DFT results

| Crystal | Symmetry | Case | Method | Remark | Result |
|---|---|---|---|---|---|
| NiSi | Pnma | (100) surface, MnP-type structure, axes b < a < c, 15.3 Å slab, with a stepped cut in a cell of 6.49 × 6.49 Å at 118°, on one of the slab's two faces, for the Si atom 0.35 Å below the outermost atom | r2SCAN | may depend on the slab's thickness | Bader charge 0.37 e; shortest Si-Ni distance 2.243 Å |
| SiO2 | P41212 | (001) surface, α-cristobalite structure, 20.7 Å slab, cut between atomic planes 0.79 Å apart, with O outermost on both sides, reconstructed in a cell of 4.97 × 9.94 Å, for the Si atom 1.13 Å below the outermost atom | r2SCAN | may depend on the slab's thickness; the slab may have begun to change phase, so it may depend on the thickness | Bader charge 3.23 e; shortest Si-O distance 1.601 Å |
| PbSe | Fm-3m | (111) surface, 17.8 Å slab, with a stepped cut in a cell of 4.37 × 7.57 Å, for the Se atom 1.32 Å below the outermost atom | r2SCAN | may depend on the slab's thickness | Bader charge -0.88 e; shortest Se-Pb distance 2.874 Å |
| ZrB2 | P6/mmm | (11-20) surface, AlB2-type structure, 15.8 Å slab, with a stepped cut in a cell of 5.49 × 7.10 Å, on one of the slab's two faces, for the B atom 0.95 Å below the outermost atom | r2SCAN | - | Bader charge -0.69 e; shortest B-B distance 1.672 Å |
| HfO2 | Pca21 | (100) surface, polar orthorhombic structure, axes b < c < a, 15.7 Å slab, cut between atomic planes 0.17 Å apart, with O outermost on both sides, reconstructed in a cell of 7.13 × 7.13 Å, on one of the slab's two faces, for the outermost O atom | r2SCAN | may depend on the slab's thickness; not fully relaxed | Bader charge -1.27 e; shortest O-Hf distance 1.991 Å |
| AlAs | F-43m | (111) surface, 19.7 Å slab, with a stepped cut in a cell of 8.03 × 8.03 Å at 60°, on one of the slab's two faces, for the Al atom 2.45 Å below the outermost atom | r2SCAN | may depend on the slab's thickness | Bader charge 2.00 e; shortest Al-As distance 2.452 Å |
| TiGe2 | Fddd | (001) surface, C54 structure, axes b < a < c, 17.5 Å slab, cut between atomic planes 2.19 Å apart, with Ti and Ge outermost on both sides, reconstructed in a cell of 5.04 × 8.63 Å, for the Ge atom 0.13 Å below the outermost atom | r2SCAN | the slab may have begun to change phase, so it may depend on the thickness | Bader charge -0.64 e; shortest Ge-Ge distance 2.404 Å |
| SrTiO₃ | Pm-3m | (110) surface, cubic perovskite structure, 16.6 Å slab, with a stepped cut in a cell of 5.52 × 7.81 Å, for the Ti atom 1.08 Å below the outermost atom | r2SCAN | in r2SCAN the structure is unstable, or nearly so, even before it's strained; may depend on the slab's thickness | Bader charge 2.20 e; shortest Ti-O distance 1.749 Å |
| SrF2 | Fm-3m | (110) surface, fluorite-type structure, 16.4 Å slab, with a stepped cut in a cell of 4.09 × 11.58 Å, for the Sr atom 0.14 Å below the outermost atom | r2SCAN | - | Bader charge 1.72 e; shortest Sr-F distance 2.378 Å |
| BeSe | F-43m | (111) surface, 20.9 Å slab, with a stepped cut in a cell of 7.31 × 7.31 Å at 60°, on one of the slab's two faces, for the Be atom 1.04 Å below the outermost atom | r2SCAN | may depend on the slab's thickness | Bader charge 1.63 e; shortest Be-Se distance 2.183 Å |